Calculated properties

Calculations on Fe$_4$Pt$_5$ (#139) with PBEsol+DMFT yield a largest screened d-shell local moment in the paramagnetic phase of 2.723 μ_B and a largest instantaneous d-electron local moment of 2.909 μ_B.
With r2SCAN+D3(BJ)-ATM, we obtain for the Ra$_2$AsI (11$\bar{2}$0) surface (#166) (t$_{film}$ = 7.4 Å) a surface energy of 0.61 J/m2.
With PBEsol, we obtain for HfZr2TiMo2O12 (P1) a net magnetic moment μ of 0.22 μB/atom.
Calculations on the KGaSe$_2$ (001) surface (#15) (t$_{film}$ = 5.4 Å) with optB88-vdW yield an electron affinity (EA) of 2.47 eV.